interstitial Cu at the Σ3 (111)[1-10] symmetric tilt grain boundary in rock-salt TiN, most stable site, one solute atom per 0.70 nm² | r2SCAN | nearest N neighbor distance of the Cu solute 1.91 angstrom | nearest Ti neighbor distance of the Cu solute 2.20 angstrom | Bader charge of the copper solute 0.48 e | copper solute atomic volume from Voronoi analysis 7.5 Å³